Simulation summary

| Crystal | Case | Functional | Remark | Result |
|---|---|---|---|---|
| perovskite cell of 8 BaZrO3 units with co-substitution of 1 Zr by Zn and 2 Ba by La | zero-stress geometry in P1, lowest-energy atomic arrangement found, axes chosen so that a_pc ≤ b_pc ≤ c_pc | PBEsol | not checked against measurements | lattice parameter a 4.129 Å; cell parameter along the b axis 4.144 Å; c 4.148 Å; formula-unit volume 70.98 Å^3; mean angle subtended at a shared anion by adjacent octahedral cations 161.8 deg; maximum absolute deviation of the lattice angles α, β, γ from 90° 0.1 deg |
| NaCl-type ZnO with Sc on 12.5% of cation sites, compensated by 6.25% cation-site vacancies | 0 GPa, Zn39Sc6O48 quasirandom supercell, single configuration | LDA | - | lattice parameter a 4.234 Å |